1. Nb2ZrB4 (Immm): r²SCAN mean interband ε2 from 800 to 2500 nm 37
2. Sn2ScY (Pmc2_1): r²SCAN mean interband ε2 from 800 to 2500 nm 22
3. Y10Sn3Sb3 (P-62m): r²SCAN mean interband ε2 from 800 to 2500 nm 19
4. CaLa2Sc (P4/mmm): r²SCAN mean interband ε2 from 800 to 2500 nm 34
5. Rh3NiSe8 (C2/m): r2SCAN+rVV10 mean interband ε2 from 800 to 2500 nm 32
6. Zn4Ag2Sr (I4/mmm): r²SCAN mean interband ε2 from 800 to 2500 nm 38
7. Ni2Hf4SbAs (Pm): r²SCAN mean interband ε2 from 800 to 2500 nm 33
8. Pd8Si2Sb (C2/m): r²SCAN mean interband ε2 from 800 to 2500 nm 27